DFT results

compound & symmetry & functional & result \\
\hline
lithium scandium zirconium nitride (Li$_{2}$Sc$_{2}$Zr$_{5}$N$_{8}$) & P$\bar{3}$m1, #164 & r2SCAN & volume 11 Å³ per atom \\
magnesium zinc telluride (MgZnTe$_{2}$) & I$\bar{4}$2d, #122 & evGW0 & computed band gap 3.6 eV \\